Computed values

Formula & Case & Functional & Remark & Molecular ΔE_ads (negative for binding) [eV] \\
\hline
a-SiO2 (4.1 OH/nm²) & bis(ethylcyclopentadienyl)ruthenium adsorbed on a full inhibitor layer of dichlorodimethylsilane (bound by SiMe2Cl2 + H* → SiC2H6Cl* + HCl; 2.8 per nm²), less one molecule per cell,, supercell area of 1.45 nm² & r²SCAN+rVV10 & not checked against measurements; one patch of a glass that a learned potential made; the slab has a lower form & -0.84 \\
bare Ru(0001) & HfCl4 adsorbed on a full inhibitor layer of pyridine (bound by pyridine → pyridine*; 2.5 per nm²), less one molecule per cell,, 1.57 nm² cell & r²SCAN+rVV10 & not checked against measurements & -3.23 \\